Computed values

Q: What does MACE-MPA-0 (machine-learned potential) give for Y$_{2}$OsAgC [No. 123]?
A: The second-order elastic constant C$_{44}$ is 35.90 GPa, the ν$_{H}$ is 0.290, the v$_{L}$ (polycrystal) is 4.764 km s⁻¹, the shear sound speed (polycrystalline) is 2.590 km s⁻¹ and the Θ$_{D}$ (elastic) is 319.4 K.

Task: estimate the PET-OMat-S (machine-learned potential) result for Ba$_{2}$MnTeO$_{6}$ [No. 225] (remark: not the ground state).
Answer: lowest q = 0 optical phonon frequency ν$_{opt}$ (minus sign if imaginary) 97.57 cm-1